The (110) facet of C11b TaNi2 was studied in r2SCAN meta-GGA (remark: on (110), next to Ta), where its activation barrier Ea for CH4(ads) dissociation calculated with the r2SCAN functional equals 0.70 eV, its r2SCAN CH4(g) dissociative chemisorption barrier equals 0.501 eV and its TS energy for CH4 bond scission calculated with the r2SCAN meta-GGA equals 0.50 eV.

cubic Ga15BN16 (Im-3m) was studied in r²SCANh, where its calculated electronic band gap equals 1.32 eV.

Within r2SCAN meta-GGA, hexagonal LaPtTlH2 (P63/mmc) is found to have a formation energy from the elements of -0.66 eV atom⁻¹.

Within GGA-PBEsol, triclinic Ba15Sn8MoTe24 (P1) is found to have a formation energy from the elements of -1.11 eV atom⁻¹.

orthorhombic CoNbTe5 (Cmcm) was studied in r²SCAN+rVV10, where its V/N equals 26.0 Å3/atom.

Within r²SCANh, monoclinic Ag4In3Al(SeO4)8 (C2/m) is found to have a formation energy from the elements of -0.95 eV atom⁻¹.

Within r2SCAN meta-GGA, the (0001) facet of rhombohedral Ca2Zn17 (R-3m) is found to have a non-dissociative CH4 adsorption energy with the r2SCAN functional of -0.17 eV.

FeRh6B3 (Cm) was studied in r2SCAN meta-GGA, where its V/N equals 11.4 Å3/atom.

Within r2SCAN meta-GGA, ZrFe6Sn6 (P6/mmm) is found to have a calculated electronic band gap of 0.00 eV.

A Li interstitial defect in tetragonal ordered Ge0.75Si0.25 (P-4m2) was studied in the study of a defect (r²SCAN, against HSE06's band edges), where its defect formation energy E_f (EF at midgap, most favorable chemical potentials) equals 0.66 eV and its energy to form the interstitial from its elemental reservoir at a mid-gap Fermi level equals 0.06 eV.

Within r2SCAN meta-GGA, CsCl-type ScCd is found to have a V/N of 21.8 Å3/atom.

tetragonal CaScAs (I4/mmm) was studied in r2SCAN meta-GGA, where its elongation of the Wulff polyhedron equals 1, its particle flatness (Wulff model) equals 1.508, its relative area of the most exposed facet family in the Wulff construction equals 44 %, its ⟨γ⟩_Wulff equals 0.73 J m⁻², its energy of formation of a 5 nm nanocrystal equals -0.981 eV atom⁻¹ and its Wulff shape sphericity Ψ equals 0.88.

Within r2SCAN meta-GGA, a dilute Bi impurity in cubic Co7NiSi16 (Fm-3m) is found to have an enthalpy of solution of Bi of 3.14 eV, an E_sol(Bi) at the solubility limit of 3.14 eV and a misfit volume of Bi of 14.8 Å^3.

triclinic MnCu3Si8P12 (P1) was studied in r2SCAN meta-GGA (remark: the magnetic order is undecided), where its magnetic moment equals 0.18 μ_B/atom.

tetragonal ZrCu4Si2 (P42/mnm) was studied in r2SCAN meta-GGA, where its K0 equals 158 GPa.

Within r²SCAN+rVV10, orthorhombic YInSe3 (Cmc21) is found to have an interlayer sliding barrier of 3.14 meV/Å^2.

The (221) facet of cubic TaRu3 (Pm-3m) was studied in r2SCAN meta-GGA, where its surface energy per unit area equals 2.78 J m⁻².

Within r2SCAN meta-GGA, monoclinic YSc3O6 (P21/m) is found to have a density of 4.61 g/cc, an energy relative to the most stable decomposition products of 42 meV/atom and an E_coh of 7.15 eV atom⁻¹.

monoclinic KTlZrS3 (P21/m) was studied in HSE06 with spin-orbit coupling, where its minimum direct gap minus fundamental gap from HSE06 with spin-orbit coupling equals 0.08 eV and its HSE06 band gap reduction due to spin-orbit coupling equals 0.01 eV.

The (121) facet of orthorhombic NdCrO3 (Pnma) was studied in r²SCAN+U (remark: 4f levels left out), where its IP equals 5.40 eV.

orthorhombic AsPO4 (Pnma) was studied in HSE06 hybrid DFT, where its calculated electronic band gap equals 6.53 eV.

Within HSE06 hybrid DFT, tetragonal double perovskite Sr2CdWO6 is found to have a calculated minimum direct band gap of 4.72 eV, a calculated SOC-corrected band gap of 4.64 eV, a density of 6.92 g/cc and an energy relative to the most stable decomposition products of 19 meV/atom.

Y4Ni3Zn (Pm) was studied in r2SCAN meta-GGA, where its density equals 5.95 g/cc, its energy relative to the most stable decomposition products equals 13 meV/atom, its E_coh equals 4.35 eV atom⁻¹ and its N(EF) equals 0.76 per eV per atom.

W2N3 (P63/mmc) was studied in r²SCAN+D4, where its formation energy from the elements equals -0.23 eV atom⁻¹.